According to PBE, a neutral Hf vacancy (VHf) (site 1 of 3) in NbTi₂Hf₃N₆ [#6] (24-atom cell) has an average nearest-neighbor outward relaxation at the defect site of 0.079 Å and a maximum atomic displacement in the host lattice of 0.134 Å. At the rev-vdW-DF2 level, a neutral Si vacancy (VSi) in orthorhombic SiSe₂ (under +1.5% of biaxial strain in the (100) plane, 36-atom cell) shows an average nearest-neighbor outward relaxation at the defect site of -0.400 Å and a maximum atomic displacement in the host lattice of 0.516 Å. At the r2SCAN level, a neutral Hf antisite on the Zr site (HfZr) in ordered Hf₀.₅Zr₀.₅O₂ [#115] (48-atom cell) shows an average nearest-neighbor outward relaxation at the defect site of -0.022 Å and a maximum atomic displacement in the host lattice of 0.022 Å. At the PBEsol level, a neutral Na-on-Cr antisite in NaCrO2 [C2/m] (32-atom cell) shows an average nearest-neighbor outward relaxation at the defect site of 0.182 Å and a maximum atomic displacement in the host lattice of 0.208 Å. At the PBE+D3(BJ) level, a neutral single vacancy (VSe) in Se [#152] (27-atom cell) shows an average nearest-neighbor outward relaxation at the defect site of -0.118 Å and a maximum atomic displacement in the host lattice of 0.153 Å. According to PBE, a neutral Ta vacancy (VTa) in TaZrCN [#156] (36-atom cell) has an average nearest-neighbor outward relaxation at the defect site of 0.105 Å and a maximum atomic displacement in the host lattice of 0.149 Å. At the r2SCAN level, a neutral Cs vacancy in CsGaS2-mC16 [C2/c] (32-atom cell) shows an average nearest-neighbor outward relaxation at the defect site of 0.017 Å and a maximum atomic displacement in the host lattice of 0.307 Å. According to PBE, a neutral O vacancy (VO) (next to 2 Cd and 4 Mg) in ZnCdMg₂O₄ [#123] (32-atom cell) has an average nearest-neighbor outward relaxation at the defect site of -0.085 Å and a maximum atomic displacement in the host lattice of 0.678 Å. At the PBEsol level, a neutral Ni vacancy (VNi) (6-fold site) in CaCu5-type Ni₅La (36-atom cell) shows an average nearest-neighbor outward relaxation at the defect site of 0.006 Å and a maximum atomic displacement in the host lattice of 0.202 Å. At the PBE level, a neutral Ga antisite on the Au site (GaAu) in GaAuO₂ [#194] (32-atom cell) shows an average nearest-neighbor outward relaxation at the defect site of 0.042 Å and a maximum atomic displacement in the host lattice of 0.042 Å. At the rVV10 level, a neutral Te antisite on the W site (TeW) in MoWS₂Te₂ [#187] (24-atom cell) shows an average nearest-neighbor outward relaxation at the defect site of 0.148 Å and a maximum atomic displacement in the host lattice of 0.154 Å. According to PBEsol, a neutral Br vacancy (VBr) in Cs₃BrI₂ [#65] (24-atom cell) has an average nearest-neighbor outward relaxation at the defect site of 0.063 Å and a maximum atomic displacement in the host lattice of 0.101 Å. According to r2SCAN, a neutral Ge antisite on the Si site (GeSi) (site 1 of 2) in ordered Si₀.₇₅Ge₀.₂₅O₂ [#65] (24-atom cell) has an average nearest-neighbor outward relaxation at the defect site of 0.065 Å and a maximum atomic displacement in the host lattice of 0.080 Å. At the PBE level, a neutral Hf antisite on the Ti site (HfTi) in ordered Hf₀.₇₅Ti₀.₂₅C [#65] (32-atom cell) shows an average nearest-neighbor outward relaxation at the defect site of 0.039 Å and a maximum atomic displacement in the host lattice of 0.043 Å. At the r2SCAN level, a neutral N vacancy (site 6 of 6) in InGaN2 [Cm] (36-atom cell) shows an average nearest-neighbor outward relaxation at the defect site of -0.028 Å and a maximum atomic displacement in the host lattice of 0.286 Å. According to r2SCAN, a neutral O vacancy in rutile GeO2 [P42/mnm] (24-atom cell) has an average nearest-neighbor outward relaxation at the defect site of -0.055 Å and a maximum atomic displacement in the host lattice of 0.110 Å.